## GaB3N4 (space group P-43m, cubic)
GGA-PBEsol results
empirically predicted hardness HV: 36.22 GPa
longitudinal wave speed cL in a polycrystal: 11.75 km s⁻¹
S-wave velocity of the polycrystalline material: 7.216 km s⁻¹
Debye temperature from elastic wave velocities: 1232 K

## Sn2Ge4Si3C3 (space group P1, triclinic)
GGA-PBEsol results
remark: doubtful: it relaxed to a cell whose proportions differ from the given one's by over 8%
empirically predicted hardness HV: 7.255 GPa
longitudinal wave speed cL in a polycrystal: 5.539 km s⁻¹
S-wave velocity of the polycrystalline material: 3.095 km s⁻¹
Debye temperature from elastic wave velocities: 392.3 K

## Al3InGa2As2P4 (space group C2)
GGA-PBEsol results
empirically predicted hardness HV: 6.382 GPa
longitudinal wave speed cL in a polycrystal: 5.892 km s⁻¹
S-wave velocity of the polycrystalline material: 3.312 km s⁻¹
Debye temperature from elastic wave velocities: 392.3 K

## GaB4AsP3Sb (space group P1)
GGA-PBEsol results
empirically predicted hardness HV: 16.09 GPa
longitudinal wave speed cL in a polycrystal: 7.678 km s⁻¹
S-wave velocity of the polycrystalline material: 4.812 km s⁻¹
Debye temperature from elastic wave velocities: 646.7 K